Crystal  Symmetry  Case  Theory  Remark  Result
4H-SiC  P63mc  B on C's site next to Be on Si's site, in its lowest form at each charge  HSE  not checked against measurements  variation in defect formation energy with Fermi level at the top of the valence band, charge state -1, isotropic volume change of -1.5% 88 meV; variation in defect formation energy with Fermi level at the top of the valence band, charge state -1, isotropic volume change of +1.5% -93 meV; strain-induced shift in formation energy under -2% in-plane biaxial strain on (001), q = -1, EF = E_VBM 17 meV; strain-induced shift in formation energy under +2% in-plane biaxial strain on (001), q = -1, EF = E_VBM -302 meV; formation energy at -1% strain under [100] uniaxial stress relative to the unstrained crystal, charge state -1, energetically most favourable orientation, Fermi level at the valence band maximum -73 meV; formation energy at +1% strain under [100] uniaxial stress relative to the unstrained crystal, charge state -1, energetically most favourable orientation, Fermi level at the valence band maximum -114 meV
α-alumina  R3̄c  defect pair of F at the O position and La at the Al position, most stable configuration of each charge state  HSE  not checked against measurements  variation in defect formation energy with Fermi level at the top of the valence band, charge state +1, isotropic volume change of -1.5% 467 meV; variation in defect formation energy with Fermi level at the top of the valence band, charge state +1, isotropic volume change of +1.5% -458 meV; strain-induced shift in formation energy under -2% in-plane biaxial strain on (001), q = +1, EF = E_VBM 1351 meV; strain-induced shift in formation energy under +2% in-plane biaxial strain on (001), q = +1, EF = E_VBM -1064 meV; formation energy at -1% strain under [100] uniaxial stress relative to the unstrained crystal, charge state +1, energetically most favourable orientation, Fermi level at the valence band maximum 218 meV; formation energy at +1% strain under [100] uniaxial stress relative to the unstrained crystal, charge state +1, energetically most favourable orientation, Fermi level at the valence band maximum -203 meV